DFT results

| crystal | symmetry | case | lab value | functional | remark | result |
|---|---|---|---|---|---|---|
| NiWTi2 | Fm-3m, #225 | +1.5% strain along [001], no Poisson relaxation | - | r2SCAN | without LO-TO splitting | top optical phonon 278 cm-1 |
| La2Ge2S | R-3m, #166 | - | - | PET-OMAD-S (machine-learned potential) | - | volume 24.0 Å³/atom |
| Y2CN2O2 | P-3m1, #164 | in the Lu2CN2O2 lattice | - | B3LYP | - | calculated smallest direct gap 5.726 eV |
| GaCu2Sc | P4/mmm, #123 | - | - | r2SCAN | - | resistivity times mean free path, ρλ (in the basal plane) 12.31 10⁻¹⁶ Ω m²; resistivity times mean free path, ρλ (along c) 14.06 10⁻¹⁶ Ω m² |
| SnAlNaTe2Se2 | C2, #5 | - | - | r2SCAN | - | energy of formation -0.71 eV/atom |
| CdPb2SSe2 | Imm2, #44 | - | - | r2SCAN | doubtful | mean electron mass 0.23 m_e |
| Zn2SeTe | I-42d | - | ZnSe0.5Te0.5 (alloy, F-43m): band gap 2.12 eV | r2SCAN | - | calculated band gap 1.73 eV |
| PNO2F6 | Cmmm, #65 | - | - | HSE06+D3 | - | lowest optical phonon at the zone centre (negative if imaginary) 35.69 cm⁻¹ |
| Zr2HfCN2 | Imm2, #44 | - | - | TM | - | energy of formation -1.64 eV/atom |
| In5Sn | C2/m | - | - | SevenNet-l3i5 (machine-learned potential) | - | energy of formation 0.01 eV/atom |
| Ag3Ti | P6_3/mmc, #194 | - | - | SevenNet-l3i5 (machine-learned potential) | - | bulk modulus 104 GPa |
| Cu2GeS3 | Imm2 | +2.4% uniaxial strain along [001], other dimensions held | - | LDA | - | density of states within about 0.2 eV of the Fermi level 0.093 states/eV per atom; energy relative to the unstrained cell 3.771 meV/atom; uniaxial stress, positive in tension 2.835 GPa |
| Rb2FeRuO6 | R3m | - | - | HSE06 | - | energy of formation -1.11 eV/atom |
| MgHg3S4 | P-43m | - | - | r²SCAN+rVV10 | - | energy of formation -0.58 eV/atom |
| ZrZnIr2 | I4/mmm, #139 | - | - | r2SCAN | - | density of states within about 0.4 eV of the Fermi level 0.204 states/eV per atom; highest zone-centre vibration of the computed cell 242.6 cm⁻¹ |
| SnHfSi2CGe3 | Cm, #8 | - | - | r2SCAN | - | energy of formation 0.22 eV/atom |
| Mo2ZrHf3N6 | P-6m2, #187 | - | - | MACE-MPA-0 (machine-learned potential) | - | shear modulus (Hill average) 112.3 GPa; Young's modulus (Hill average) 293.7 GPa; elastic constant C11 436.4 GPa; elastic constant C12 198.9 GPa; elastic constant C13 179.5 GPa; elastic constant C33 332.2 GPa |
| CoHf2 | I4/mcm, #140 | - | - | r2SCAN | - | lowest optical phonon at the zone centre (negative if imaginary) 75.41 cm⁻¹ |
| AcNaSbH | P-6m2, #187 | +2% strain along [0001], no Poisson relaxation | - | r2SCAN | - | lowest optical phonon at the zone centre (negative if imaginary) 60.17 cm⁻¹ |
| Mg3AsCl3 | Pm-3m | - | - | N12 | - | calculated smallest direct gap 2.412 eV |
| Mo2IrCu | Fmmm | - | - | PBEsol | - | volume 14.0 Å³/atom |
| CsKCd2SPo2 | Cm | +1.2% biaxial strain in the (001) plane | - | HSE06 | - | calculated smallest direct gap 1.668 eV; energy relative to the unstrained cell 1.038 meV/atom; mean in-plane stress, positive in tension 0.359 GPa |
| GaAl3Fe2 | C2, #5 | under biaxial strain of +1% in the (001) plane | - | CHGNet 0.3.0 (machine-learned potential) | without LO-TO splitting | top optical phonon 392 cm-1 |
| Ta2Rh2In | I4/mmm | - | - | PBEsol | - | energy of formation -0.41 eV/atom |
| KSrP | R-3m | - | - | r2SCAN | doubtful | hole mass (harmonic mean over directions) 1.694 m_e |
| PbGe2F6 | C2/m, #12 | - | - | r2SCAN | doubtful: two programs disagree under PBEsol | lattice constant c 4.558 Å |
| AuPt | P4/mmm, #123 | periodic 3/3 multilayer | Au0.5Pt0.5 (alloy): resistivity 43.5 μΩ cm (quenched single-phase solid solution, approximate maximum near 50% Au) | PBEsol | - | resistivity from phonons at 300 K (in the basal plane) 14.42 μΩ cm; resistivity from phonons at 300 K (along c) 20.95 μΩ cm; electron-phonon coupling constant λ 0.555; electrons' mean free path at 300 K 7.381 nm |
| Bi4LuYLi6 | C2/m, #12 | - | - | PET-OMAD-S (machine-learned potential) | - | lowest optical phonon at the zone centre (negative if imaginary) 34.13 cm⁻¹ |
| CdGe2Br6 | C2/m, #12 | - | - | SCAN+rVV10 | - | mean electron mass 0.49 m_e |
| BiCu2LiS4 | I-42m, #121 | - | - | r²SCAN+SOC | - | volume 20.9 Å³/atom |
| ZnCdTl2F6 | P4/mmm, #123 | +2.4% (001) biaxial strain, out-of-plane dimension fixed | - | r2SCAN | - | energy relative to the unstrained cell 9.048 meV/atom; mean in-plane stress, positive in tension 3.610 GPa |
| Sc3LuS4F4 | I4mm, #107 | under biaxial strain of +0.75% in the (110) plane | - | HISS+SOC | - | calculated smallest direct gap 2.146 eV; energy relative to the unstrained cell 0.949 meV/atom; mean in-plane stress, positive in tension 1.408 GPa |